SnCsH2F3 in C2/m | r2SCAN+rVV10 | quadrupole splitting of ¹¹⁹Sn 4.61 mm/s